First-principles data

TiCl4 adsorbed on fluorinated monoclinic ZrO2(001), with 7.5 bridging F per nm², coverage 0.93 per nm², intact by r2SCAN+rVV10 => deformation energy of the surface 0.88 eV, deformation energy of the adsorbate 1.57 eV, interaction energy of the deformed adsorbate and surface -4.41 eV, nonlocal dispersion term of the adsorption energy -0.53 eV, zero-point energy change on adsorption 0.03 eV, highest harmonic wavenumber of the adsorbate 651 cm-1
Si2Cl6 adsorbed on hydroxylated α-Al2O3(0001), with 15.3 bridging OH per nm², coverage 0.73 per nm², intact by r2SCAN+rVV10 (remark: partly dissociated, with a bond stretched by over 18%; a bond of the surface opens) => deformation energy of the surface 4.04 eV, deformation energy of the adsorbate 4.16 eV, interaction energy of the deformed adsorbate and surface -9.13 eV, nonlocal dispersion term of the adsorption energy -0.65 eV
Mo(C$_6$H$_6$)$_2$/α-cristobalite SiO$_2$(101), surface groups: 2.4 OSiMe3 nm⁻² + 2.4 OH nm⁻², intact molecule, surface coverage 0.61 nm^-2 by r2SCAN+rVV10 (remark: one of several forms of this termination) => deformation energy of the surface 0.02 eV, deformation energy of the adsorbate 0.01 eV, interaction energy of the deformed adsorbate and surface -0.56 eV, nonlocal dispersion term of the adsorption energy -0.38 eV
H2O2 adsorbed on AlN(0001), with NH2 on three in four of the top Al atoms and NH3 on the rest, coverage 1.00 per nm², intact by r2SCAN+rVV10 (remark: the slab has an unscreened polarization field) => deformation energy of the surface 0.09 eV, deformation energy of the adsorbate 0.03 eV, interaction energy of the deformed adsorbate and surface -0.63 eV, nonlocal dispersion term of the adsorption energy -0.13 eV, zero-point energy change on adsorption 0.05 eV, highest harmonic wavenumber of the adsorbate 3758 cm-1
MgCp2 adsorbed on Si(111), with one H on each top Si atom, intact molecule, surface coverage 0.87 nm^-2 by r2SCAN+rVV10 => deformation energy of the surface 0.00 eV, deformation energy of the adsorbate 0.00 eV, interaction energy of the deformed adsorbate and surface -0.35 eV, nonlocal dispersion term of the adsorption energy -0.31 eV
MeSO3H adsorbed on W(110), with half a layer of O in threefold hollows (2×1), coverage 0.88 per nm², intact by r2SCAN+rVV10 (remark: at best metastable, as a reacted form is lower in r2SCAN+rVV10) => deformation energy of the surface 0.23 eV, deformation energy of the adsorbate 0.33 eV, interaction energy of the deformed adsorbate and surface -1.72 eV, nonlocal dispersion term of the adsorption energy -0.39 eV
TMIn on the bare GaAs(110) surface, intact molecule, surface coverage 0.74 nm^-2 by r2SCAN+rVV10 (remark: partly dissociated, with a bond stretched by over 18%; at best metastable, as a reacted form is lower in r2SCAN+rVV10) => deformation energy of the surface 0.68 eV, deformation energy of the adsorbate 2.48 eV, interaction energy of the deformed adsorbate and surface -4.68 eV, nonlocal dispersion term of the adsorption energy -0.39 eV
thiophene adsorbed on bare Rh(111), intact molecule, surface coverage 1.01 nm^-2 by r2SCAN+rVV10 (remark: at best metastable, as a reacted form is lower in r2SCAN+rVV10) => deformation energy of the surface 0.39 eV, deformation energy of the adsorbate 1.04 eV, interaction energy of the deformed adsorbate and surface -4.42 eV, nonlocal dispersion term of the adsorption energy -0.64 eV
CF$_3$ on an otherwise clean Ru(0001) surface, intact molecule, surface coverage 0.99 nm^-2 by r2SCAN+rVV10 => deformation energy of the surface 0.07 eV, deformation energy of the adsorbate 0.66 eV, interaction energy of the deformed adsorbate and surface -3.12 eV, nonlocal dispersion term of the adsorption energy -0.29 eV, zero-point energy change on adsorption 0.00 eV, highest harmonic wavenumber of the adsorbate 1123 cm-1
ClF3 adsorbed on amorphous Si3N4 with 4.3 NH2 and 4.3 NH per nm², coverage 0.86 per nm², intact by r2SCAN+rVV10 (remark: one small patch, and a learned potential made the glass; the surface is metastable, as it has a lower form; at best metastable, as a reacted form is lower in r2SCAN+rVV10) => deformation energy of the surface 0.35 eV, deformation energy of the adsorbate 0.51 eV, interaction energy of the deformed adsorbate and surface -2.39 eV, nonlocal dispersion term of the adsorption energy -0.27 eV, zero-point energy change on adsorption 0.01 eV, highest harmonic wavenumber of the adsorbate 588 cm-1
thiophene adsorbed on bare Ge(100), with buckled dimers (p(2×2)), intact molecule, surface coverage 0.78 nm^-2 by r2SCAN+rVV10 => deformation energy of the surface 0.58 eV, deformation energy of the adsorbate 2.03 eV, interaction energy of the deformed adsorbate and surface -3.75 eV, nonlocal dispersion term of the adsorption energy -0.35 eV
Si$_{0.5}$Ge$_{0.5}$(100)-(2×1) with H-capped dimers (one H per dimer atom) and adsorbed SiCl$_2$, intact molecule, surface coverage 0.82 nm^-2 by r2SCAN+rVV10 (remark: one random arrangement of the alloy; at best metastable, as a reacted form is lower in r2SCAN+rVV10) => deformation energy of the surface 0.15 eV, deformation energy of the adsorbate 0.03 eV, interaction energy of the deformed adsorbate and surface -0.88 eV, nonlocal dispersion term of the adsorption energy -0.29 eV, zero-point energy change on adsorption 0.03 eV, highest harmonic wavenumber of the adsorbate 447 cm-1
SiH3 adsorbed on bare NiAl(110), coverage 1.08 per nm², intact by r2SCAN+rVV10 => deformation energy of the surface 0.27 eV, deformation energy of the adsorbate 0.48 eV, interaction energy of the deformed adsorbate and surface -3.52 eV, nonlocal dispersion term of the adsorption energy -0.21 eV, zero-point energy change on adsorption 0.08 eV, highest harmonic wavenumber of the adsorbate 2140 cm-1
(benzene)(1,3-cyclohexadiene)ruthenium adsorbed on bare RuAl(110), intact molecule, surface coverage 1.00 nm^-2 by r2SCAN+rVV10 (remark: partly dissociated, with a bond stretched by over 18%; at best metastable, as a reacted form is lower in r2SCAN+rVV10) => deformation energy of the surface 1.12 eV, deformation energy of the adsorbate 4.02 eV, interaction energy of the deformed adsorbate and surface -7.94 eV, nonlocal dispersion term of the adsorption energy -1.09 eV
GaCl$_3$ on an otherwise clean Ir(111) surface, intact molecule, surface coverage 0.98 nm^-2 by r2SCAN+rVV10 (remark: at best metastable, as a reacted form is lower in r2SCAN+rVV10) => deformation energy of the surface 0.15 eV, deformation energy of the adsorbate 2.05 eV, interaction energy of the deformed adsorbate and surface -4.73 eV, nonlocal dispersion term of the adsorption energy -0.59 eV, zero-point energy change on adsorption 0.02 eV, highest harmonic wavenumber of the adsorbate 422 cm-1
AlMeCl2 adsorbed on hydroxylated anatase TiO2(001), with 4.7 terminal OH per nm², intact molecule, surface coverage 0.78 nm^-2 by r2SCAN+rVV10 (remark: the real surface's reconstruction is left out) => deformation energy of the surface 0.49 eV, deformation energy of the adsorbate 0.52 eV, interaction energy of the deformed adsorbate and surface -2.92 eV, nonlocal dispersion term of the adsorption energy -0.27 eV
hydroxylated monoclinic HfO$_2$($\bar{1}$11) (2.3 terminal OH and 2.3 bridging OH per nm²) with adsorbed WF$_6$, intact molecule, surface coverage 0.76 nm^-2 by r2SCAN+rVV10 => deformation energy of the surface 3.01 eV, deformation energy of the adsorbate 5.58 eV, interaction energy of the deformed adsorbate and surface -11.33 eV, nonlocal dispersion term of the adsorption energy -0.56 eV
H2O adsorbed on fluorinated MgO(111), with 13.1 bridging F per nm², coverage 1.09 per nm², intact by r2SCAN+rVV10 => deformation energy of the surface 0.02 eV, deformation energy of the adsorbate 0.00 eV, interaction energy of the deformed adsorbate and surface -0.16 eV, nonlocal dispersion term of the adsorption energy -0.07 eV, zero-point energy change on adsorption 0.04 eV, highest harmonic wavenumber of the adsorbate 3902 cm-1
RuCp2 adsorbed on fluorinated wurtzite ZnO(10-10), with 11.9 F per nm², coverage 0.75 per nm², intact by r2SCAN+rVV10 (remark: the surface is metastable, as it has a lower form; a bond of the surface opens) => deformation energy of the surface 1.39 eV, deformation energy of the adsorbate 0.30 eV, interaction energy of the deformed adsorbate and surface -3.01 eV, nonlocal dispersion term of the adsorption energy -0.47 eV
HfI$_4$ adsorbed on a bare TiN(100) slab, intact molecule, surface coverage 0.86 nm^-2 by r2SCAN+rVV10 => deformation energy of the surface 0.90 eV, deformation energy of the adsorbate 2.56 eV, interaction energy of the deformed adsorbate and surface -7.36 eV, nonlocal dispersion term of the adsorption energy -1.00 eV, zero-point energy change on adsorption 0.02 eV, highest harmonic wavenumber of the adsorbate 165 cm-1
vinyltrimethylsilane adsorbed on bare Cu(111), intact molecule, surface coverage 1.14 nm^-2 by r2SCAN+rVV10 => deformation energy of the surface 0.11 eV, deformation energy of the adsorbate 0.53 eV, interaction energy of the deformed adsorbate and surface -1.51 eV, nonlocal dispersion term of the adsorption energy -0.56 eV
atomic Cl adsorbed on bare diamond(100), with symmetric dimers (2×1), surface coverage 0.99 /nm² by r2SCAN+rVV10 => deformation energy of the surface 0.76 eV, interaction energy of the deformed adsorbate and surface -4.18 eV, nonlocal dispersion term of the adsorption energy -0.17 eV, zero-point energy change on adsorption 0.04 eV, highest harmonic wavenumber of the adsorbate 343 cm-1
N2 adsorbed on bare β-Ga2O3(010), coverage 0.73 per nm², intact by r2SCAN+rVV10 (remark: the surface is metastable, as it has a lower form) => deformation energy of the surface 0.05 eV, deformation energy of the adsorbate 0.00 eV, interaction energy of the deformed adsorbate and surface -0.45 eV, nonlocal dispersion term of the adsorption energy -0.12 eV, zero-point energy change on adsorption 0.04 eV, highest harmonic wavenumber of the adsorbate 2436 cm-1
SiCl$_4$ on clean amorphous InGaZnO$_4$, intact molecule, surface coverage 0.86 nm^-2 by r2SCAN+rVV10 (remark: one small patch, and a learned potential made the glass; at best metastable, as a reacted form is lower in r2SCAN+rVV10) => deformation energy of the surface 0.72 eV, deformation energy of the adsorbate 2.00 eV, interaction energy of the deformed adsorbate and surface -4.09 eV, nonlocal dispersion term of the adsorption energy -0.54 eV, zero-point energy change on adsorption 0.02 eV, highest harmonic wavenumber of the adsorbate 695 cm-1
acetylacetone (enol) adsorbed on bare cubic TaN(100), distorted, intact molecule, surface coverage 0.65 nm^-2 by r2SCAN+rVV10 (remark: the thin slab distorts; the surface is metastable, as it has a lower form; at best metastable, as a reacted form is lower in r2SCAN+rVV10) => deformation energy of the surface 0.84 eV, deformation energy of the adsorbate 3.03 eV, interaction energy of the deformed adsorbate and surface -7.28 eV, nonlocal dispersion term of the adsorption energy -0.70 eV
ZrCl4 adsorbed on bare β-Mo2N(001), coverage 0.69 per nm², intact by r2SCAN+rVV10 (remark: the surface is metastable, as it has a lower form) => deformation energy of the surface 0.55 eV, deformation energy of the adsorbate 2.73 eV, interaction energy of the deformed adsorbate and surface -7.62 eV, nonlocal dispersion term of the adsorption energy -0.80 eV, zero-point energy change on adsorption 0.04 eV, highest harmonic wavenumber of the adsorbate 308 cm-1
adsorbed CF$_2$ on 4H-SiC(0001):H with every surface Si site bearing one H, intact molecule, surface coverage 1.02 nm^-2 by r2SCAN+rVV10 (remark: at best metastable, as a reacted form is lower in r2SCAN+rVV10) => deformation energy of the surface 0.00 eV, deformation energy of the adsorbate 0.00 eV, interaction energy of the deformed adsorbate and surface -0.12 eV, nonlocal dispersion term of the adsorption energy -0.09 eV, zero-point energy change on adsorption 0.01 eV, highest harmonic wavenumber of the adsorbate 1207 cm-1
HF on an otherwise clean Ni(100) surface, intact molecule, surface coverage 1.04 nm^-2 by r2SCAN+rVV10 => deformation energy of the surface 0.06 eV, deformation energy of the adsorbate 0.03 eV, interaction energy of the deformed adsorbate and surface -0.42 eV, nonlocal dispersion term of the adsorption energy -0.10 eV, zero-point energy change on adsorption 0.02 eV, highest harmonic wavenumber of the adsorbate 3373 cm-1
Ti(OiPr)4 adsorbed on bare bixbyite Y2O3(111), intact molecule, surface coverage 0.52 nm^-2 by r2SCAN+rVV10 => deformation energy of the surface 0.37 eV, deformation energy of the adsorbate 1.16 eV, interaction energy of the deformed adsorbate and surface -5.28 eV, nonlocal dispersion term of the adsorption energy -0.98 eV